SrLa<sub>4</sub>Te<sub>6</sub> in #63
functional: r²SCAN+rVV10
band centre from the Fermi level (filled shells, Te 5p): -3.26 eV

PrSmBr<sub>5</sub> in #11
functional: r²SCAN+rVV10
mean electron mass: 1.90 electron masses

perovskite SmTiO<sub>3</sub>
functional: r²SCAN+U shifted to the HSE06 gap
remark: 4f levels left out
calculated onset above band gap: 0.29 eV
onset of direct absorption at 10 per μm: 2.56 eV
direct absorption at 589 nm: 0.033 per μm
efficiency of an ideal solar cell 0.5 μm thick by direct absorption: 13.4 %

YbFeOSe in P63mc
functional: DFT (r2SCAN)
energy of formation: -1.82 eV per atom